Calculated properties

- low-density amorphous InGaZnO₄ (5.53 g/cm³), O atom (bonded to 1 In, 1 Ga and 2 Zn; to 1 In, 2 Ga and 2 Zn without the defect; 3.99 Å from the defect) at an O vacancy (charge +2; the missing O was bonded to 3 In; nearest metals In at 2.3 Å, In at 2.4 Å, In at 3.0 Å, Ga at 3.5 Å and In at 3.6 Å): HSE06 on r²SCAN geometries (remark: such values missed their lab check; a learned potential made the glass; includes a lasting rearrangement of the glass; the sign means little, as η is near 1) C_Q (e²qQ/h) of ¹⁷O 2.03 MHz